First-principles data

| Formula | Space group | Case | measured | Method | Remark | Result |
|---|---|---|---|---|---|---|
| triclinic In3GaAs4 | #1 | neutral As-on-In antisite (As(In)) (site 3 of 3), periodic cell with 32 atoms | - | GGA-PBEsol | - | mean outward NN displacement Δr around the defect -0.028 Å; largest displacement of a host atom 0.074 Å |
| CdHgSeTe | R3m | In substituting for Hg, 1 in 7 | - | GGA-PBE | - | a-axis length 4.573 Å; c 22.34 Å; average bond length at the dopant site (4 nearest neighbors) 2.794 Å; relative variation of the volume per atom 1.150 % |
| rhombohedral Ca3La3Pb2 | #166 | - | - | GGA-PBEsol | - | electronic density of states near the Fermi level (within about 0.4 eV) 0.859 states/eV per atom |
| BiSb3Te6 | - | sheet | - | PBEsol+D3(BJ) | doubtful | ionization energy 4.11 eV |
| delta1-MoN | - | (11-20) surface plane, t_film = 7.1 Å | MoN (phase not stated): work function 5.33 eV (capacitor top electrode material) | LDA | - | electron work function 4.47 eV |
| CaMn2P2 | P-3m1 | (11-20) surface, 7.5 Å film | - | GGA-PBEsol | - | electronic density of states near the Fermi level (within about 0.2 eV) 0.602 states/eV per atom; electron spin polarization in an energy window around EF 13.75 %; maximum local spin moment 2.624 Bohr magnetons |
| MgLiBi | F-43m | (110) surface, 7.0 Å film | - | GGA-PBE | doubtful: the cells may differ in a second way, such as a distortion that only some of them made, so their differences needn't come from the stated change | surface energy γ 0.40 J/m² |
| Zr3Si2 | P4/mbm | - | - | r²SCAN | - | electronic density of states near the Fermi level (within about 0.2 eV) 0.716 states/eV per atom |
| rhombohedral LiYS2 | #166 | Y-site Ti (Ti(Y)), with 25% titanium | - | HSE06 | - | net spin magnetic moment per cell 1 Bohr magnetons; maximum local spin moment 0.835 Bohr magnetons |
| Ta2PdSe6 | - | sheet | - | GGA-PBEsol | - | a-axis length 3.348 Å; b lattice parameter 18.75 Å; thickness between the outermost atoms 3.908 Å |
| gamma-P3N5 | #44 | (1 0 0) surface plane, t_film = 5.2 Å | - | r²SCAN | - | ⟨dNN⟩ 1.563 Å; height difference between the highest and lowest nuclei in the film 5.329 Å; shortest interatomic distance 1.528 Å |
| tetragonal LaPd2Ge2 | #139 | neutral Pd monovacancy (V(Pd)), periodic cell with 25 atoms | - | r2SCAN+D3(BJ) | - | electronic density of states near the Fermi level (within about 0.4 eV) 0.541 states/eV per atom |
| monoclinic ScAlN2 | #12 | neutral Al monovacancy (V(Al)) (site 2 of 2), supercell size: 24 atoms, reference: pure elements | - | r2SCAN+D3(BJ)-ATM | - | formation enthalpy 8.36 eV |
| trigonal WMo2 | #164 | (10-10) surface plane, t_film = 3.8 Å | - | LDA | doubtful: it includes the strain energy of another functional's geometry | surface energy γ 3.60 J/m² |
| monoclinic HfZrS3Se | #8 | - | - | PBE+D3(BJ) | doubtful | average electron effective mass 0.55 mₑ |
| Sn2GeSb6Te12 | - | two-dimensional (2D) nanosheet | - | GGA-PBE | - | E_f -0.14 eV per atom |
| orthorhombic PdSi | - | (0 0 1) surface plane, t_film = 9.1 Å | - | GGA-PBEsol | - | electron work function 4.74 eV |
| orthorhombic WMoSTe3 | #26 | two-dimensional (2D) nanosheet, thickness of 2 layers | - | PBE0@PBE | doubtful | ionization energy 4.79 eV |
| hexagonal CdZn | #187 | (11-20) surface plane, t_film = 8.7 Å | - | revPBE | - | electron work function 3.49 eV |
| A15 Mo3Si | #223 | - | a = 4.889 Å (β-W type) | r²SCAN | - | a-axis length 4.891 Å |
| monoclinic Bi2InSbTe6 | #6 | two-dimensional (2D) nanosheet, 1-layer slab | - | HSE06 | doubtful | electron affinity (EA) 4.85 eV |
| monoclinic TaNb3P4 | #5 | - | - | PET-OMat-S (machine-learned potential) | - | E_f -0.97 eV per atom |
| orthorhombic Y2ScAl3N6 | #47 | - | - | GGA-PBE | - | mass density 4.647 g/cm³; ⟨dNN⟩ 2.226 Å; a-axis length 3.188 Å; b lattice parameter 4.527 Å; c 9.600 Å; mean nearest-neighbour (NN) distance of scandium for a coordination number of 6 2.205 Å |
| WMoC | P21/c | (001) surface, 12.1 Å film | - | LDA | - | electron work function 4.16 eV |